Crystal; Space group; Case; Method; Remark; Result
polar orthorhombic (Pca21) ZrO2 with Lu on 6.25% of the cation sites and compensating vacancies on 1.56% of the O sites; -; (111) film at -2% biaxial strain, one quasi-random Zr30Lu2O63 cell, single domain, axis 1 the long one and 3 along the polarization as counted from fluorite; PBEsol; not checked against measurements; "elastic stiffness C11 387 GPa; elastic stiffness C22 377 GPa; elastic stiffness C33 368 GPa; elastic stiffness C23 134 GPa; elastic stiffness C13 137 GPa; elastic stiffness C12 172 GPa"
rock-salt niobium carbide; -; r2SCAN structure; r²SCAN + spin-orbit coupling + Boltzmann transport with a constant mean free path; the same calculation in r2SCAN missed its lab check; ordinary Hall coefficient for ω_cτ ≪ 1 at 295 K (R_H < 0 for electrons) -0.914 ×10⁻¹⁰ m³/C
clean Si(100)-p(2×2) with buckled dimers; -; "band of the rock of CH3 bonded to Si (the highest in wavenumber of 3 such; 3 modes per cell) at the reacting site after the step SiMe3Cl → SiMe3* + Cl*, 1.2 nm² cell"; r²SCAN+rVV10; the product may have lower forms; "mean harmonic wavenumber weighted by IR intensity 846 1/cm; harmonic band position after H → D exchange 707 1/cm"
O interstitial in amorphous Ga-Zn-O (Ga:Zn = 1:5); -; at a site where it rests at charge 0 as a peroxide ion, with O bonded to Zn at 1.90 Å, Zn at 1.97 Å, and O bonded to Zn at 2.07 Å, Zn at 2.08 Å; HSE06 (relaxed in HSE06); "a learned potential made the glass; not checked against measurements, and a related check on crystals missed; the RPA puts such levels lower in energy; one site in one model"; E_CBM - E(0/-2) 1.13 eV
low-density a-InGaZnO4 (ρ = 5.53 g/cm³); -; O atom (bonded to 1 In, 1 Ga and 2 Zn at 1.91 to 2.09 Å), defect-free, quenched sample 4; LAK on r²SCAN geometries; "such values missed their lab check; a learned potential made the glass"; ¹⁷O quadrupolar coupling constant C_Q 2.15 MHz
freestanding Hf0.5Zr0.5O2 membrane with (100) faces and 6 cation layers, derived from the antipolar orthorhombic Pbca polymorph; -; indexed on a 10.0 × 5.2 × 5.1 Å cell, Hf and Zr in alternate planes, at -1.5% biaxial strain, bare; one-shot HSE06 on r²SCAN+rVV10 orbitals and geometries; not checked against measurements; "γ_surf (mean of both faces, relative to the equally strained crystal) 1.92 J m⁻²; energy with respect to strain-free monoclinic bulk (P21/c) 588.7 meV per cation; excess energy of the equally strained parent bulk over the zero-strain bulk monoclinic polymorph (P21/c) 74.0 meV per cation"
bare Mo(110); -; "reaction MoO2Cl2 → MoO2Cl* + Cl* at a full inhibitor layer of C6H6 (bound by C6H6 → C6H5* + ½ H2; 2.6 per nm²), 1.54 nm² cell, gas at 10 Pa"; transition-state theory on rev-vdW-DF2//r²SCAN+rVV10; "not checked against measurements; from a constrained structure, not a true saddle; the inhibitors move aside, over an unknown barrier; the rate leaves out the wait in a deeper state, so may be far too fast; the top may be a constrained point on the way into the layer; with estimated vibrations"; "activation energy for reaction out of the adsorbed state from the Arrhenius equation at 400 °C 0.73 eV; log10 k_fwd (k_fwd in s⁻¹, adsorbed reactant) at 400 °C 8.1; log10 of the rate constant of the reverse reaction in s⁻¹ at 400 °C -1.3; log10 of the reaction probability at 400 °C -0.9"
trimolybdenum silicide; Pm-3n; Si substituting for Mo and paired with an Mo self-interstitial, lowest such form found; PBEsol + dilute-defect thermodynamics with r²SCAN vibrations; not checked against measurements; "base-10 logarithm of the equilibrium number of defects per lattice site at 400 °C in the stoichiometric compound -43.3; lg c_d at thermal equilibrium, 400 °C, +0.2 at.% Mo off stoichiometry, c_d per lattice site -50.2; lg c_d at thermal equilibrium, 400 °C, +0.2 at.% Si off stoichiometry, c_d per lattice site -36.4"
4H-silicon carbide; P6_3mc; Fe dopant on a Si site, 4H polytype, hexagonal (h) Si site, charge +1, 1 unpaired electron, no free-carrier scattering, 1e20 defects/cm³, 300 K, relaxation-time approximation; r²SCAN + T-matrix and Boltzmann transport; "this method missed its lab check on dopants that give free carriers; the defect's scattering is probably a little low; leaves out scattering by the defect's spin or reorientation"; "50% accumulation frequency of the lattice thermal conductivity 3.3 THz; phonon mean free path at 50% cumulative thermal conductivity 1300 nm"
amorphous SiO2 surface bearing 4.1 OH groups per nm²; -; "reaction O-H* + HfCl4 → O-HfCl3* + HCl at a full inhibitor layer of (3-aminopropyl)triethoxysilane (bound by APTES + H* → SiC7H18NO2* + C2H6O; 1.4 per nm²), less one molecule per cell,, 1.45 nm² cell"; ωB97M-V//r²SCAN+rVV10; "not checked against measurements; one patch of a glass that a learned potential made; the slab has a lower form"; "E_TS − E(separated reactants) -1.07 eV; barrier height measured from the adsorbed state 0.88 eV; TS energy on the inhibited surface relative to that on the uninhibited surface, each at its best site -0.35 eV; E(adsorbed products) − E(separated reactants) -1.17 eV; reaction energy from the separated reactants to the separated products -1.05 eV"
H interstitial in a Pt(111)/monoclinic HfO2(010)/Pt(111) stack; -; 8.8 Å from the electrode's outer plane at interface 2, in the monoclinic HfO2, 9.4×10¹³ per cm²; r2SCAN; "one site in one model; only one void was searched; not checked against measurements"; E_f at the electrode's E_F (H2 molecule reference) 0.65 eV
Ni(cyclo-CCHCHCHCH)(CH2CHCH2)* → Ni(CH2CHCH2)* + cyclo-CCHCHCHCH* on Ni(111); -; -; RPBE//rev-vdW-DF2; this method puts whole depositions too far uphill; reaction energy with each species adsorbed separately 0.62 eV
an extra Mo atom in amorphous La2O3; -; mean over cells' lowest sites; PBEsol on r²SCAN geometries; "not checked against measurements; a learned potential made the glass; this method may prefer other sites"; "E(+6/+5) - E_VBM 1.54 eV; E(+5/+4) - E_VBM 1.93 eV; E(+4/+3) - E_VBM 2.17 eV"
rock salt Al0.75Sc0.25N with Y on 8.33% of the cation sites; -; stress-free, one quasi-random Al32Sc12Y4N48 cell; HSE06 on r²SCAN+rVV10 geometries; this method missed its lab check; calculated E_gap (counting any defect levels) 2.34 eV
H adatom on Pd(100); -; 1.6 H atoms/nm², most stable site; rev-vdW-DF2; -; "height of H relative to the top atomic plane of the clean surface 1.06 Å; nearest H–Pd separation 1.72 Å; Bader charge on H -0.06 e"
CCCHCCF* → CCCHCC* + F* on the Al-terminated θ-CuAl2(001) surface; -; -; optB88-vdW//rev-vdW-DF2; the same calculation in rev-vdW-DF2 missed its lab check; activation energy from the adsorbed reactant 0.41 eV
reaction Rh(C2H4)2Cp(g) + 1/4 CH3OH(g) → Rh(s) + 2 C2H4(g) + 5/2 C2H2(g) + 1/4 CO(g) + 1/2 H2(g); -; -; RPBE//rev-vdW-DF2; this method missed its lab check, putting depositions too far uphill; "electronic reaction energy ΔE_r 5.19 eV; ΔG at 200 °C with each gas at 1 bar 1.74 eV; ΔG at 300 °C with each gas at 1 bar 1.11 eV; ΔG at 400 °C with each gas at 1 bar 0.47 eV"
monoclinic HfO2; P21/c; C on O's site next to interstitial H, on the O site with 3 Hf neighbours at a mean 2.08 Å, net spin 0 μB at charge +3 and 1 μB at charge +2, in a metastable form at charge +3; DD-r²SCAN; "it has rearranged away from the named sites; one charge is never the lowest (negative U); from an extrapolated curve; such values missed their lab check"; structural relaxation energy of the q = +2 state from the atomic positions of the q = +3 state 4.18 eV
CH3CCH adsorbed on Al-terminated γ-TiAl(110); -; -; detailed balance with unit sticking on r²SCAN+rVV10//rev-vdW-DF2; "the same calculation in rev-vdW-DF2 missed its lab check on binding energies; the slab's lower magnetic state isn't used"; "desorption rate constant at 200 °C, log10(k/s⁻¹) -10.1; desorption rate constant at 300 °C, log10(k/s⁻¹) -5.3; desorption rate constant at 400 °C, log10(k/s⁻¹) -2.0"
amorphous In-Ga-Zn oxide (In:Ga:Zn = 1:2:1); -; "O atom (neighbours In at 2.05 Å (which has 5 O), In at 2.09 Å (6 O), Zn at 2.10 Å (4 O), In at 2.56 Å (5 O); 2.44 Å from the defect) at interstitial H (charge -1; as H on metal; nearest metals Zn at 1.7 Å, In at 2.0 Å, In at 2.6 Å, Zn at 3.0 Å and Ga at 3.1 Å)"; HSE06 ΔSCF on r²SCAN geometries; "not checked against measurements; a learned potential made the glass; usually not the lowest form at this charge; without the cell's charged background, about 0.2 eV higher per unit of positive charge"; E_B(O 1s) − ⟨E_B(O 1s, defect-free film)⟩ -0.86 eV
Mo2Hf; Fd-3m; -; RPBE; not checked against measurements; product of bulk resistivity and electron mean free path, ρ₀λ, for constant mean free path 12.2 ×10⁻¹⁶ Ω m²
aqueous cleavage of the Ti-O bond of Ti(OH)3-OSi(OH)3 (a cluster model of a silicate of Ti) by water; -; 3 further explicit waters, in pure water, hydrolysis; ωB97M-V/SMD//B3LYP-D4; "this method missed its lab check; the metal has fewer neighbors than in many solids, so may react far more easily than its film; the metal may hold too few waters; ωB97M-V's barriers on metals are below measured ones; forms with a further bridge, which can be much lower, were left out"; "Gibbs free energy barrier at 25 °C (largest rise from the reactants or any preceding minimum) 32.1 kJ/mol; base-10 logarithm of the per-bond Eyring rate (s⁻¹) in neat water at 25 °C 7.2"
gas-phase EI fragmentation pathway Te(NH2)2 + e⁻ → [Te(NH2)]⁺ + NH2 + 2e⁻; -; -; CCSD(T)//ωB97X-D3(BJ); "not checked against measurements; a ground state's spin is unsure"; thermochemical threshold E_th(0 K) 10.46 eV
hydrogen interstitial close to the amorphous HfO2/amorphous Al2O3 interface; -; 4.5 Å into the amorphous HfO2 from interface 2, bonded to 1 O at charge +1, bonded to 2 Hf at charge -1; HISS; "one site in one model; not converged with the cell's size; the same calculation in HSE06 missed its lab check"; defect level (+1/-1) above E_V of a-HfO2 4.01 eV
Si32P4O74 model of phosphosilicate glass with one phosphorus atom per eight silicon atoms; -; reaction P=O + HF → P(F)-OH of one molecule with one P=O bond, at one 1.45 Å bond picked for a low product, with the attacked P bonded to 4 O, and the double bond's O to 1 P; r²SCAN on r²SCAN+rVV10 geometries; "barely checked against measurements; the glass is a bond-switching model; probably about 0.2 eV too low, to judge by coupled cluster on molecules"; "relative TS energy ΔE_TS (w.r.t. the gas-phase reactant and guest-free glass) 0.45 eV; E_a (from the molecule's lowest state next to the bond) 1.03 eV"
Al(C2H5)Cl adsorbed on Al/Ni-terminated NiAl(110); -; -; RPBE//rev-vdW-DF2; the same calculation in rev-vdW-DF2 missed its lab check; formation energy relative to Al(s), CH4(g), HCl(g) and H2(g) -0.13 eV
one cobalt atom adsorbed on a graphene sheet; -; unreacted with the surface; PBEsol; the same calculation in r2SCAN+rVV10 missed its lab check; single-atom adsorption strength relative to the gas-phase atom (higher = more strongly bound) 1.77 eV
Sn6Zn3Ca2; Cmcm; r2SCAN structure, axes c < a < b; r²SCAN + spin-orbit coupling; -; Sharvin conductance per unit area through the (111) plane 0.195 ×10¹⁵ S/m²
the gas-phase dissociation SO2Br → SOBr + O; -; -; CCSD(T)//ωB97X-D3(BJ); not checked against measurements; BDE at 0 K 3.70 eV
bare (0001) surface of β-Si3N4; -; "band of the C-H stretch of CH2 bonded to C and N (the 2nd highest in wavenumber of 3 such; 3 modes per cell) at the reacting site after the step Hf(NEtMe)4 → Hf(NEtMe)3* + NEtMe*, 1.5 nm² cell"; r²SCAN+rVV10; "not checked against measurements; the product may have lower forms"; out-of-plane IR intensity per cell 33 km/mol
an adlayer of CO on N-terminated ε-TaN(10-11); -; 1.12 nm² cell; rev-vdW-DF2; -; "electron work function at a surface coverage of 0.9 nm⁻² 4.53 eV; average net Bader charge on each adsorbate at 0.9 nm^-2 -1.41 e; electron work function at a surface coverage of 3.6 nm⁻² 5.48 eV; average net Bader charge on each adsorbate at 3.6 nm^-2 -0.45 e; electron work function at a surface coverage of 5.4 nm⁻² 5.60 eV; average net Bader charge on each adsorbate at 5.4 nm^-2 -0.47 e"
4H-SiC (P63mc) with In on 6.25% of the C sites (3.0×10²¹ cm⁻³); -; periodic array of neutral dopants, site beside 4 Si (hexagonal), at the undoped r2SCAN lattice, site symmetry 3m, no spin-orbit coupling; TASK on r²SCAN geometries; not checked against measurements; calculated undoped host band gap 2.955 eV